Calculated properties

[ωB97X-D3(BJ)] gas-phase insertion reaction of GeH2 with SiCl(CH3)3 giving CH3Si(CH3)2GeH2Cl: q_Hirshfeld(Si) in the product = 0.31 e, q_Hirshfeld(Ge) in the product = 0.23 e
[r²SCAN+rVV10] single magnesium atom on the (100) face of platinum: adatom–surface-atom exchange energy = 0.344 eV
[G0W0@ωB97X-D3(BJ)//ωB97X-D3(BJ)] gaseous BCl2(NHtBu), name: (tert-butylamino)dichloroborane (remark: not checked against measurements): EB of occupied level 18 (numbered from the HOMO, degenerate levels grouped) = 22.8 eV, EB of occupied level 19 (numbered from the HOMO, degenerate levels grouped) = 24.9 eV, EB of occupied level 20 (numbered from the HOMO, degenerate levels grouped) = 25.1 eV, EB of occupied level 21 (numbered from the HOMO, degenerate levels grouped) = 25.8 eV, EB of occupied level 22 (numbered from the HOMO, degenerate levels grouped) = 28.6 eV
[LAK on r²SCAN geometries] amorphous Ga-Zn oxide (Ga:Zn = 1:5), O atom (bonded to 1 Ga and 3 Zn; 3.32 Å from the defect) at interstitial H (charge +1; as a hydroxyl; nearest metals Zn at 2.5 Å, Zn at 2.5 Å, Ga at 2.7 Å, Zn at 2.9 Å and Zn at 3.3 Å) (remark: such values missed their lab check; a learned potential made the glass; the sign means little, as η is near 1): NQCC C_Q for ¹⁷O = -2.48 MHz
[PBEsol] S diffusion along the Σ3(111)[1-10] symmetric tilt GB in fcc Rh (remark: the same calculation in r2SCAN missed its lab check): activation energy for migration of the S–vacancy pair on Rh sites along [1-10] = 1.22 eV, activation energy for migration of the S–vacancy pair on Rh sites along [11-2] = 1.22 eV, migration activation energy Em of interstitial(cy) S parallel to [1-10] = 1.53 eV, migration activation energy Em of interstitial(cy) S parallel to [11-2] = 1.53 eV
[HISS] sapphire (Al2O3), As atom occupying an Al lattice site (As_Al), net spin 1 μB at charge +1 and 0 μB at charge 0 (remark: one charge is never the lowest (negative U); such values missed their lab check): reorganisation energy λ for q = +1, starting at the q = 0 equilibrium geometry = 1.55 eV, Huang–Rhys factor S for relaxation in charge state +1 from the geometry of charge state 0 = 21, effective phonon energy ħΩ in charge state +1, along the +1/0 configuration coordinate = 68 meV, reorganisation energy λ for q = 0, starting at the q = +1 equilibrium geometry = 1.77 eV, Huang–Rhys factor S for relaxation in charge state 0 from the geometry of charge state +1 = 23, effective phonon energy ħΩ in charge state 0, along the +1/0 configuration coordinate = 70 meV
[r²SCAN molecular dynamics] surface obtained by adding 8.4 O atoms per nm² to the bare (100) face of TiN, recoil ejection of TiO from the surface, kick along the outward normal to the group TiO as a whole with ligands that it shared with its neighbours, which has 1 Ti-N, 3 Ti-O and 1 O-Ti bonds to the surface and whose Ti lies 0.25 Å below the highest atom, 0.71 nm² cell at 0 K, one trajectory after a recoil of 16.47 eV: mag. moment on the TiO (atomic spheres, 79.26 fs) = 1.05 Bohr magnetons, mag. moment on the TiO (atomic spheres, 100.94 fs) = 1.06 Bohr magnetons, mag. moment on the TiO (atomic spheres, 126.43 fs) = 1.11 Bohr magnetons
[r²SCAN molecular dynamics] initially bare Ru(10-10), then modified (added O: 13.1 per nm²), recoil ejection of RuO from the surface, kick along the outward normal to the group RuO as a whole with ligands that it shared with its neighbours, which has 8 Ru-Ru, 2 Ru-O and 2 O-Ru bonds to the surface and whose Ru lies 1.59 Å below the highest atom, 0.92 nm² cell at 0 K, one trajectory after a recoil of 10.74 eV: Δz(RuO, t = 146.07 fs) = 3.51 Å, Δz(RuO, t = 200.06 fs) = 4.00 Å
[r²SCAN+rVV10] layered hexagonal (held flat) AlN with Mg on 6.25% of the cation sites and compensating vacancies on 2.08% of the N sites, stress-free, one quasi-random Al45Mg3N47 cell (remark: the same calculation in HSE06 missed its lab check): calculated bandgap (counting any defect levels) = 1.36 eV
[G0W0@ωB97X-D3(BJ)//ωB97X-D3(BJ)] gaseous Al(OEt)2, name: diethoxoaluminium (remark: not checked against measurements): EB of occupied level 13 (numbered from the HOMO, degenerate levels grouped) = 20.4 eV, EB of occupied level 14 (numbered from the HOMO, degenerate levels grouped) = 23.9 eV, EB of occupied level 15 (numbered from the HOMO, degenerate levels grouped) = 30.3 eV
[optB88-vdW//rev-vdW-DF2] CH3CH2OH* dissociation to CH3CH2O* + H* on Cl/Mo(110) with 8.9 Cl atoms/nm², 1.12 nm² cell (remark: the same calculation in rev-vdW-DF2 missed its lab check on clean surfaces' barriers; it binds differently on the clean surface): TS energy shift, covered minus clean surface, gas-referenced = 1.19 eV
[r²SCAN+rVV10] bare GaAs(110), etch step *Ga + *AsH2 + HF(g) → *Ga-F + AsH3(g) (HF turning AsH2 into AsH3; once the site has reacted with 2 HF), 1.35 nm² cell (remark: its k-points omit Γ, so the gap may be too wide): E_HOMO − E_vac of the slab before reaction = -5.90 eV, slab LUMO energy vs. vacuum before the reaction step = -4.17 eV, highest occupied energy level of the slab relative to vacuum after the reaction step and removal of any gaseous product = -6.00 eV
[r²SCAN] Ta2N [P-31m], B trapped at a vacancy of N, the lowest of the inequivalent N sites, B next to 6 Ta, including the vacancy's formation, B taken from α-rhombohedral B, removed N referred to the pure element (remark: not checked against measurements): heat of solution without zero-point correction = 1.25 eV
[r²SCAN ΔSCF on r²SCAN+rVV10 geometries] bare RuAl(110), C atom (bonded to H and 2 C, and to Ru of the surface; one of 4 alike) of intact adsorbed aniline, coverage 1.00 per nm² (remark: not checked against measurements): core-level C 1s binding-energy shift (relative to C bonded to H and 2 C in gaseous aniline, a mean over 4 such atoms, after adding the adsorbate-free surface's work function) = -0.94 eV, initial-state part of the C 1s shift (relative to C bonded to H and 2 C in gaseous aniline, a mean over 4 such atoms, after adding the adsorbate-free surface's work function) = 1.79 eV, final-state (screening) part of the C 1s shift (relative to C bonded to H and 2 C in gaseous aniline, a mean over 4 such atoms, after adding the adsorbate-free surface's work function) = -2.73 eV
[r²SCAN ΔSCF on r²SCAN+rVV10 geometries] pristine (010) facet of Pnma NiSi (smallest lattice constant b), surface Si atom (bonded to 4 Ni and Si, and to Br of the adsorbate; 0.1 Å above the adsorbate-free surface's top heavy atom; one of 2 alike) beside reacted TiBr4 (split into Br3Ti (on Ni and Si) and Br (on Si)), coverage 0.89 per nm² (remark: its lab check passed, but had no case like this; the thin slab distorts; the surface is metastable, as it has a lower form; other products may be lower): EB(Si 2p3/2) (EF = 0, calibrated to one experimental line) = 99.83 eV, Si 2p3/2 binding energy shift relative to the substrate peak = 0.26 eV, Si 2p3/2 XPS shift due to initial-state effects, measured from the substrate's own peak = 0.18 eV, final-state contribution to the Si 2p3/2 core-level shift relative to the substrate peak = 0.08 eV
[PBEsol (partly with r²SCAN force constants) + T-matrix] zinc blende SiC, Cl in an interstitial position (Cl_i), charge +1 (remark: not checked against measurements; the defect's scattering is probably a little low; a charged defect's resonance can depend on the cell's size; from a small supercell, whose images affect the defect strongly): lowest frequency of resonant phonon scattering, identified from phase shifts, sharp or broad = 4.4 THz
[HSE06 ΔSCF on r²SCAN+rVV10 geometries] a-InGaZnO4 functionalized with OH at 6.9 groups/nm², N atom (in C12H33N4Zr; bonded to H, 2 C and Zr) of reacted Zr(NEtMe)4 (turned into C12H33N4Zr (with H from the slab, on Ga and O)), coverage 0.43 per nm² (remark: not checked against measurements; one small patch, and a learned potential made the glass; the surface is metastable, as it has a lower form; other products may be lower): ΔEB(N 1s) relative to N bound to 2 C and Zr in TEMAZr vapor = 1.78 eV
[r²SCAN] substitutional F on the O site in amorphous In-Ga-O (In:Ga = 3:1), at an O site originally bonded to Ga at 1.89 Å, Ga at 1.98 Å, In at 2.15 Å, In at 2.45 Å, Fermi level at the conduction band minimum, against ½F2 and ½O2 (remark: a learned potential made the glass; not checked against measurements; one site in one model; includes a lasting rearrangement of the glass): formation energy of the defect in the +1 charge state = -1.36 eV
[DD-r²SCAN] rutile TiO2 [P42/mnm], Ir on Ti's site, net spin 0 μB at charge -1 and 1 μB at charge -2 (remark: depends on the cell's size; such values missed their lab check): reorganisation energy λ for q = -1, starting at the q = -2 equilibrium geometry = 0.77 eV, Huang–Rhys factor S for relaxation in charge state -1 from the geometry of charge state -2 = 20, effective phonon energy ħΩ in charge state -1, along the -1/-2 configuration coordinate = 30 meV, effective phonon energy ħΩ in charge state -2, along the -1/-2 configuration coordinate = 26 meV
[a mean-field microkinetic model on r²SCAN+rVV10//rev-vdW-DF2 (worse than guessing on published processes)] thermal ALD of MoSi2 on Mo/Si-terminated tetragonal MoSi2(110) from MoOCl4, then SiH3N(CH3)2, doses: 10 Pa for 2 s then 100 Pa for 10 s, with 5 s purges (remark: this model missed its lab check; some by-products' volatility is assumed; no growth of MoSi2, with solid SiO2 favoured; that may be false, as this functional puts deposition too far uphill): net Mo deposition per ALD cycle at 400 °C = 0.00 atoms/nm², net Si deposition per ALD cycle at 400 °C = 0.00 atoms/nm²
[PBEsol ΔSCF on HSE06 geometries] amorphous ZrO2 on amorphous SiO2, O atom (bonded to 2 Si at 1.65 to 1.66 Å and 1 Zr at 2.37 Å; 3.6 Å from the defect's centre; 0.7 Å into the amorphous SiO2 from the interface) at interstitial H (charge +1; 0.9 Å into the amorphous ZrO2 from the interface) in a stack (remark: atoms' shifts narrowly missed their lab check; one small model of the interface; includes a wider rearrangement of the stack; includes this model's interface dipole): ΔBE(O 1s) vs. the interior mean of defect-free amorphous ZrO2 = 2.26 eV, initial-state (IS) core-level shift ΔEIS of O 1s, with the mean binding energy inside the defect-free amorphous ZrO2 taken as zero = 0.89 eV, final-state contribution to the O 1s core-level shift relative to the mean line inside defect-free amorphous ZrO2 = 1.37 eV
[r²SCAN] a Si dangling bond (backed by three O) with added F near the interface of nitrided SiO2 on Si0.75Ge0.25(110) strained to Si, 6.1 Å into the amorphous SiO2 from interface 1 (remark: one site in one model; shallow levels aren't counted; a lower structure may be missing): stable charge from the valence band maximum to the conduction band minimum of Si0.75Ge0.25 = 0.00 e
[r²SCAN] interstitial H near the orthorhombic Hf0.5Zr0.5O2(100)/amorphous Al2O3 interface, 2.1 Å into the amorphous Al2O3 from interface 2, bonded to 1 O at charge +1, bonded to 1 Al at charge -1 (remark: one site in one model; shallow levels aren't counted): stable charge q for EF at the VBM of orthorhombic Hf0.5Zr0.5O2 = 1 e, stable charge state (EF at CBM of orthorhombic Hf0.5Zr0.5O2) = -1 e
[HSE06] gallium vacancy in the vicinity of the interface between a pseudomorphic Al0.25Ga0.75N layer and GaN(0001), 3.5 Å into the Al0.25Ga0.75N from interface 2, the N face, (000-1), of GaN against Al0.25Ga0.75N, at a site bonded to 4 N (remark: one site in one model; this method missed its lab check): ET,vert(0→-1) − EV(GaN) = 1.94 eV, relaxation energy after the vertical transition from charge 0 to -1 = 0.59 eV, ET,vert(-1→0) − EV(GaN) = 0.81 eV, relaxation energy after the vertical transition from charge -1 to 0 = 0.53 eV, ΔQ = (Σ mi ΔR_i²)^½ between charge states 0 and -1 = 2.0 amu^½ Å